Calculated properties

Mn$_3$Rh$_3$Se$_8$ (R$\bar{3}$m, #166) | HSE06 | theoretical band gap in one spin channel: 1.42 eV
Zr6NbIn (Pm-3) | r2SCAN | bulk modulus K: 101 GPa